Simulation summary

- Mo(321) with adsorbed AlCl₂: rev-vdW-DF2 (remark: some starts fell apart, so it may be short-lived) shortest adsorbate-to-substrate Al–Mo bond distance 2.61 Å, shortest adsorbate-to-substrate Cl–Mo bond distance 2.55 Å, maximum Al–Cl bond distance in the adsorbate 2.47 Å